Simulation summary

With r²SCAN, we obtain for TiS [P63/mmc] a density of electronic states g(E) within roughly 0.2 eV on either side of the Fermi level of 0.630 states/eV per atom.

With GGA-PBEsol, we obtain for a neutral vacant nitrogen site in cubic GaAl3N4 [P-43m] (32-atom cell) a net magnetic moment of the simulation cell (spin only) of 0.989 μB and a maximum site-projected spin moment of 0.057 μB.

With PET-MAD-S 1.6 (machine-learned potential), we obtain for the (111) surface of W [Im-3m] (21.1 Å film) a surface energy σ of 4.00 J/m^2. In experiments on W (bcc, Im-3m), the mean surface energy is 2.8 J/m².

With r²SCAN, we obtain for a monoclinic Mn2Fe2Co(1 0 0) slab [C2/m] (11.5 Å film) a density of electronic states g(E) within roughly 0.2 eV on either side of the Fermi level of 0.799 states/eV per atom, a degree of spin polarisation around E_F of 16.98 % and a maximum site-projected spin moment of 3.529 μB.

With PET-MAD-S 1.6+D3(BJ) (machine-learned potential), we obtain for a neutral vacant cesium site in rhombohedral CsRbH2 [R-3m] (28-atom cell, from the pure elements) a formation enthalpy of 2.24 eV.

With GGA-PBEsol, we obtain for the (001) surface of monoclinic InGaO3 [C2/m] (11.8 Å film) an ionization potential of 6.57 eV.

With GGA-PBE, we obtain for nickel substituting for iridium in tetragonal IrCu6Al [P4/mmm] (1 in 4) an a of 3.721 Å, a lattice constant c of 7.197 Å, an average distance from the dopant site to its 12 nearest neighbors of 2.581 Å and an atomic volume change ΔΩ/Ω_0 of -0.858 %.

Calculations on antimony substituting for silicon (next to 3 C) in trigonal GeSi3C3Sn [P3m1] (1 in 12) with GGA-PBEsol (remark: doubtful) yield a substitution energy E_sub of 2.16 eV.